Task: estimate the ωB97X-D3(BJ) result for the gas-phase RhCl(PF3) + GeH4 → RhH(GeH3)Cl(PF3) oxidative addition transition state (triplet path, step 2 of 2).
Answer: scissile Ge–H bond distance 3.49 angstrom, MBO(Ge–H) for the bond broken during the reaction 0.00, d(Rh–Ge) for the bond formed by the reaction 2.38 angstrom, Rh–Ge Mayer BO (bond made in the reaction) 0.90, d(Rh–H) for the bond formed by the reaction 1.66 angstrom and Rh–H Mayer BO (bond made in the reaction) 0.86

Task: estimate the ωB97X-D3(BJ) result for the gas-phase Ru(CO)3 + GeH4 → RuH(GeH3)(CO)3 oxidative addition transition state (singlet path, step 2 of 2).
Answer: scissile Ge–H bond distance 1.90 angstrom, MBO(Ge–H) for the bond broken during the reaction 0.45, d(Ru–Ge) for the bond formed by the reaction 2.34 angstrom, Ru–Ge Mayer BO (bond made in the reaction) 0.74, d(Ru–H) for the bond formed by the reaction 1.72 angstrom and Ru–H Mayer BO (bond made in the reaction) 0.53

Q: What does ωB97X-D3(BJ) give for the homogeneous gas reaction in which GeH2Cl2 and SiH4 swap ligands to yield GeH3Cl and SiH3Cl?
A: The length of the newly formed Ge–H bond in the first product is 1.53 angstrom, the Ge-H Mayer BO (bond formed, product 1) is 0.95, the Hirshfeld atomic charge of germanium in product 1 is 0.33 e, the interatomic distance R(Si-Cl) of the newly created bond in the second product is 2.05 angstrom, the Mayer bond order of the new Si-Cl bond in the second product is 1.13 and the Hirshfeld (stockholder) charge on the second product's Si atom is 0.34 e.

Task: estimate the ωB97X-D3(BJ) result for the vapor-phase oxidative addition (OA) step RhCl3 + GeH4 → RhH(GeH3)Cl3 (remark: a species has a lower, rearranged form).
Answer: Ge–H distance in the product (broken bond) 2.13 angstrom, Ge-H Mayer BO (cleaved bond, product) 0.09, product Rh-Ge bond length (bond formed by the reaction) 2.52 angstrom, product Mayer bond order for the newly created Rh–Ge bond 0.54, product Rh-H bond length (bond formed by the reaction) 1.50 angstrom and product Mayer bond order for the newly created Rh–H bond 0.80

Q: What does ωB97X-D3(BJ) give for the gas-phase formation of GeH3PH2 and H2 from GeH4 and PH3 by protonolysis?
A: The distance between the Ge and H atoms of the reacting bond in the first reactant is 1.53 angstrom, the first-reactant Mayer bond order for the Ge–H bond that undergoes reaction is 0.96, the Ge partial charge in the first reactant (Hirshfeld scheme) is 0.24 e, the d(H–P) of the reacting bond in the second reactant is 1.42 angstrom and the Mayer bond order of the reacting H-P bond in the second reactant is 0.98.